ytterbium platinum germanide YbPtGe (Pnma) by r²SCAN => formation energy -1.10 eV/atom
bismuth platinum sulfide BiPtS (P213) by isotropic Eliashberg theory in PBEsol => superconducting temperature by isotropic Eliashberg theory 1.7 K
Li-In-Sn compound Li2InSn4 (P4/mbm) by r²SCAN => resistivity at 300 K of a square wire 8 nm wide in r2SCAN 21.5 μΩ cm
LuCo2SiC (Cmcm) by r²SCAN+rVV10 => share of sunlight that a flat surface absorbs 49 %, plasmonic quality −ε1/ε2 at 633 nm 0.00, reflectance at 633 nm 53 %
BaSe2 (I4/mcm) by r²SCAN+rVV10 => density-of-states mass of the electrons 1.49 mₑ, electron mass in the lightest direction 0.36 mₑ, electron mass in the heaviest direction 1.18 mₑ, electrons' distance to the next band at their edge 0.85 eV, density-of-states mass of the holes 0.70 mₑ, hole mass in the lightest direction 0.39 mₑ
rhenium aluminum silicide ReAlSi (C2) by r²SCAN+rVV10 => mean electron effective mass 0.52 m_e
rubidium cadmium fluoride Rb2CdF4 (I4/mmm) by r²SCAN+rVV10 => calculated band gap 4.56 eV
MgPd5Si (P4/mmm) by r²SCAN => volume 15.3 Å³/atom
Na2ZnGeO4 (Pc) by G0W0 with spin-orbit coupling => calculated band gap 5.67 eV
yttrium gallium silicide YGa2Si2 (P-3m1) by GGA-PBEsol => phonon-limited resistivity at 300 K along the best direction 13.17 μΩ cm, ratio of the highest to the lowest resistivity by direction 2.31, phonon-limited resistivity at 77 K by Ziman's formula 2.36 μΩ cm, rise of the phonon-limited resistivity with temperature at 300 K 0.38 % per K, Drude lifetime of the electrons at 300 K 13.1 fs, plasma energy in PBEsol 4.79 eV
cesium bismuth magnesium selenide CsBiMgSe3 (Cmcm) by r²SCAN+rVV10 => calculated band gap 1.31 eV
MgSbSe2I (C2/m) by r²SCAN+rVV10 => volume 27.6 Å³/atom
ordered InI0.5Br0.5 (Pmmn) by r²SCAN+rVV10 => net magnetic moment 0.00 μB/atom
Ba2Sr2Tl (I4/mmm) by r²SCAN => share of sunlight that a flat surface absorbs 38 %, plasmonic quality −ε1/ε2 at 555 nm 0.68, reflectance at 555 nm 53 %, transmittance of daylight through a film 10 nm thick 55 %, contrast of the reflectance between polarisations at 555 nm 6 points, ratio of the second-greatest to the greatest of the three principal plasma energies 1
anatase-type ZrO2 by r²SCAN, averaged at 300 K => mean hole mass 2.18 mₑ
AsTeCl (C2/m) by HSE => calculated band gap 0.63 eV